Simulation summary

HSE06 ΔSCF on r2SCAN+rVV10 geometries gives an S atom (bonded to O and 2 Cl) of intact adsorbed SOCl2 on amorphous HfO2 with 6.7 OH per nm² (coverage 0.84 per nm²) (remark: its lab check passed, but had no case like this; one small patch, and a learned potential made the glass; at best metastable, as a reacted form is lower; less sure, as electrons probably drifted into a level that the hole pulls down) a S 2p3/2 BE (vs. E_vac of the adsorbate-free surface, one-point calibration to experiment) of 172.82 eV.